Calculations on interstitial H next to interstitial H in monoclinic HfO2 [P21/c] (charge +1, spin 1/2, about C1 symmetry, nucleus: Hf with 7 O at 2.06 to 2.25 Å, 3.2 Å from the atom with the most spin) with r2SCAN on HSE06 geometries (remark: hardly checked against measurements for such a metal; this charge is never the stable one; the orbital term is left out, and may be large; the isotropic part lacks core polarization) yield an isotropic ¹⁷⁷Hf hyperfine coupling a of -25.3 MHz and an axial ¹⁷⁷Hf hyperfine coupling b (A∥ = a + 2b) of 4.70 MHz.